Computed values

a-Si3N4 surface bearing 4.3 NH2 groups and 4.3 NH groups per nm², MoO2Cl2 adsorbed on a full inhibitor layer of 2,2,6,6-tetramethyl-3,5-heptanedione (enol) (bound by Hthd + NH2* → C11H19O2* + NH3; 1.7 per nm²), 10 Pa gas pressure, 1.16 nm² cell / transition-state theory on optB88-vdW//r²SCAN+rVV10 (remark: not checked against measurements; one patch of a glass that a learned potential made; the slab has a lower form; with estimated vibrations) / log10 of the fractional coverage of physisorbed or chemisorbed intact molecules in equilibrium with the gas at 400 °C, not counting reactions: -9.5
amorphous Al2O3 with 7.2 OH per 100 Å² of surface, methoxytrimethylsilane adsorbed, 10 Pa gas pressure, 1.11 nm² cell / transition-state theory on ωB97M-V//r²SCAN+rVV10 (remark: not checked against measurements; one patch of a glass that a learned potential made; the slab has a lower form) / log10 of the fractional coverage of physisorbed or chemisorbed intact molecules in equilibrium with the gas at 250 °C, not counting reactions: -3.6
bare Co(0001), HfCl4 adsorbed on a full inhibitor layer of acetylacetone (enol) (bound by Hacac → C5H7O2* + ½ H2; 2.7 per nm²), less one molecule per cell,, 1.47 nm² cell, gas at 10 Pa / transition-state theory on rev-vdW-DF2//r²SCAN+rVV10 (remark: not checked against measurements; with estimated vibrations) / log10 of the fractional coverage of physisorbed or chemisorbed intact molecules in equilibrium with the gas at 250 °C, not counting reactions: 0.0
clean TiN(100) surface, bis(cyclopentadienyl)ruthenium adsorbed on a full inhibitor layer of 3-hexyne (bound by hexyne → C6H9* + ½ H2; 2.8 per nm²), 10 Pa gas pressure, 1.78 nm² cell / transition-state theory on r²SCAN+rVV10 (remark: not checked against measurements; its electronic state is in doubt; with estimated vibrations) / log10 of the fractional coverage of physisorbed or chemisorbed intact molecules in equilibrium with the gas at 250 °C, not counting reactions: -6.8
pristine Cu(111), trichloro(cyclopentadienyl)hafnium adsorbed on a full inhibitor layer of acetylacetone (enol) (bound by Hacac → C5H7O2* + ½ H2; 2.7 per nm²), less one molecule per cell,, 10 Pa gas pressure, 1.48 nm² cell / transition-state theory on rev-vdW-DF2//r²SCAN+rVV10 (remark: not checked against measurements; the inhibitors move aside, over an unknown barrier; with estimated vibrations) / log10 of the fractional coverage of physisorbed or chemisorbed intact molecules in equilibrium with the gas at 250 °C, not counting reactions: -8.2
pristine W(110), bis(ethylbenzene)molybdenum adsorbed on a full inhibitor layer of butanal (bound by butanal → C4H7O* + ½ H2; 4.0 per nm²), 10 Pa gas pressure, 1.48 nm² cell / transition-state theory on optB88-vdW//r²SCAN+rVV10 (remark: not checked against measurements; with estimated vibrations) / log10 of the fractional coverage of physisorbed or chemisorbed intact molecules in equilibrium with the gas at 250 °C, not counting reactions: -5.6
amorphous HfO2 with 6.7 OH per 100 Å² of surface, tetrakis(dimethylamido)hafnium adsorbed on a full inhibitor layer of methanethiol (bound by MeSH + OH* → CH3S* + H2O; 3.3 per nm²), 10 Pa gas pressure, 1.19 nm² cell / transition-state theory on HSE06-D3(BJ)//r²SCAN+rVV10 (remark: not checked against measurements; one patch of a glass that a learned potential made; with estimated vibrations) / log10 of the fractional coverage of physisorbed or chemisorbed intact molecules in equilibrium with the gas at 250 °C, not counting reactions: -10.1
pristine Pt(111), tricarbonyl(trimethylenemethane)ruthenium adsorbed on a full inhibitor layer of (dimethylamino)trimethylsilane (bound by SiMe3(NMe2) → SiC5H14N* + ½ H2; 1.8 per nm²), less one molecule per cell,, 10 Pa gas pressure, 1.67 nm² cell / transition-state theory on r²SCAN+rVV10 (remark: not checked against measurements; with estimated vibrations) / log10 of the fractional coverage of physisorbed or chemisorbed intact molecules in equilibrium with the gas at 250 °C, not counting reactions: 0.0
bare Ru(0001), HfI4 adsorbed on a full inhibitor layer of butanethiol (bound by BuSH → C4H9S* + ½ H2; 5.7 per nm²), 1.57 nm² cell, gas at 10 Pa / transition-state theory on r²SCAN+rVV10 (remark: not checked against measurements; with estimated vibrations) / log10 of the fractional coverage of physisorbed or chemisorbed intact molecules in equilibrium with the gas at 250 °C, not counting reactions: -10.5
model native oxide of Cu: Cu2O(100), bridging OH coverage 5.6 per nm², HfCl4 adsorbed, 10 Pa gas pressure, 1.43 nm² cell / transition-state theory on optB88-vdW//r²SCAN+rVV10 (remark: not checked against measurements) / log10 of the fractional coverage of physisorbed or chemisorbed intact molecules in equilibrium with the gas at 250 °C, not counting reactions: -0.1
pristine Mo(110), bis(ethylbenzene)molybdenum adsorbed on a full inhibitor layer of butylphosphonic acid (bound by BuPO3H2 → PC4H10O3* + ½ H2; 5.9 per nm²), less one molecule per cell,, 10 Pa gas pressure, 1.54 nm² cell / transition-state theory on optB88-vdW//r²SCAN+rVV10 (remark: not checked against measurements; the reference layer relaxed to a lower form; with estimated vibrations) / log10 of the fractional coverage of physisorbed or chemisorbed intact molecules in equilibrium with the gas at 250 °C, not counting reactions: -8.1
amorphous SiO2 with 4.1 OH per 100 Å² of surface, tricarbonyl(1,3-cyclohexadiene)ruthenium adsorbed on a full inhibitor layer of butylphosphonic acid (bound by BuPO3H2 + OH* → PC4H10O3* + H2O; 3.4 per nm²), less one molecule per cell,, 10 Pa gas pressure, 1.45 nm² cell / transition-state theory on rev-vdW-DF2//r²SCAN+rVV10 (remark: not checked against measurements; one patch of a glass that a learned potential made; the slab has a lower form; with estimated vibrations) / log10 of the fractional coverage of physisorbed or chemisorbed intact molecules in equilibrium with the gas at 250 °C, not counting reactions: -8.0
amorphous Ta2O5 with 4.7 OH per nm², H2O adsorbed on a full inhibitor layer of bis(dimethylamino)dimethylsilane (bound by SiMe2(NMe2)2 + H* → SiC4H12N* + C2H7N; 3.1 per nm²), 1.27 nm² cell, gas at 10 Pa / transition-state theory on rev-vdW-DF2//r²SCAN+rVV10 (remark: r2SCAN+rVV10 missed its lab check on layers' densities and losses; one patch of a glass that a learned potential made; the slab has a lower form) / log10 of the fractional coverage of physisorbed or chemisorbed intact molecules in equilibrium with the gas at 250 °C, not counting reactions: -7.0
amorphous TiO2 with 4.1 OH per 100 Å² of surface, tricarbonyl(trimethylenemethane)ruthenium adsorbed on a full inhibitor layer of pyridine (bound by pyridine + H* → C5H6N*; 1.4 per nm²), 10 Pa gas pressure, 1.46 nm² cell / transition-state theory on ωB97M-V//r²SCAN+rVV10 (remark: not checked against measurements; one patch of a glass that a learned potential made; the reference layer relaxed to a lower form; with estimated vibrations) / log10 of the fractional coverage of physisorbed or chemisorbed intact molecules in equilibrium with the gas at 250 °C, not counting reactions: -6.9
bare C54-TiSi2(001), HfCl4 adsorbed on a full inhibitor layer of 3-hexyne (bound by hexyne → C6H9* + H*; 2.6 per nm²), less one molecule per cell,, 1.57 nm² cell, gas at 10 Pa / transition-state theory on r²SCAN+rVV10 (remark: not checked against measurements; the slab has a lower form; with estimated vibrations) / log10 of the fractional coverage of physisorbed or chemisorbed intact molecules in equilibrium with the gas at 250 °C, not counting reactions: 0.0
hydroxylated monoclinic ZrO2(-111), with 4.5 bridging OH per nm², HfCl4 adsorbed on a full inhibitor layer of aniline (bound by aniline + OH* → C6H6N* + H2O; 2.3 per nm²), less one molecule per cell,, 1.33 nm² cell, gas at 10 Pa / transition-state theory on rev-vdW-DF2//r²SCAN+rVV10 (remark: not checked against measurements; with estimated vibrations) / log10 of the fractional coverage of physisorbed or chemisorbed intact molecules in equilibrium with the gas at 250 °C, not counting reactions: 0.0
amorphous InGaZnO4 with 6.9 OH per nm², tetrakis(dimethylamido)hafnium adsorbed on a full inhibitor layer of (dimethylamino)trimethylsilane (bound by SiMe3(NMe2) + H* → SiC3H9* + C2H7N; 3.4 per nm²), less one molecule per cell,, 1.16 nm² cell, gas at 10 Pa / transition-state theory on r²SCAN+rVV10 (remark: not checked against measurements; one patch of a glass that a learned potential made; the slab has a lower form; with estimated vibrations) / log10 of the fractional coverage of physisorbed or chemisorbed intact molecules in equilibrium with the gas at 250 °C, not counting reactions: -8.4
Si(100)-(2×1) with Cl-Si-Si-Cl surface dimers (one Cl per dimer atom), PH3 adsorbed, 10 Pa gas pressure, 1.18 nm² cell / transition-state theory on r²SCAN+rVV10 (remark: not checked against measurements) / log10 of the fractional coverage of physisorbed or chemisorbed intact molecules in equilibrium with the gas at 250 °C, not counting reactions: -8.4
Si0.5Ge0.5(100)(2×1) at 1 ML H coverage (one H on each dimer atom), SiH2Cl2 adsorbed, 10 Pa gas pressure, 1.22 nm² cell / transition-state theory on rev-vdW-DF2//r²SCAN+rVV10 (remark: not checked against measurements; one random arrangement of the alloy) / log10 of the fractional coverage of physisorbed or chemisorbed intact molecules in equilibrium with the gas at 250 °C, not counting reactions: -9.5